Calculated properties

r²SCAN gives orthorhombic LiMg2AlO4 (Cmmm) a ΔE_f of -2.96 eV/atom.
r²SCAN gives C40 VSi2 (P6222) a lowest optical phonon frequency of 158 1/cm, a maximum phonon frequency ω_max at the Gamma point (no NAC) of 433 1/cm and a root mean square phonon frequency ω_rms of 314 1/cm.
PET-MAD, anharmonic (SCPH), static frequency at 300 K, on a structure that the potential relaxed and DFT didn't predicts that NaBe4P3 (P4/mmm) (temperature: 300) has a static-limit frequency of the softest q = 0 optical phonon at 300 K from SCPH with a machine-learned force field of 80 1/cm.
r²SCAN+rVV10 gives rhombohedral Tl2SrO2 (R-3m) an electron effective mass for density of states calculations of 0.28 m0, an electron effective mass in the lightest direction of 0.20 m0, an electron effective mass in the heaviest direction of 0.34 m0, a CB to CB+1 separation ΔE at the CBM k-point of 3.82 eV, a DOS effective mass m_d* for holes of 4.80 m0 and an effective hole mass m_h* along the direction of smallest mass of 0.61 m0.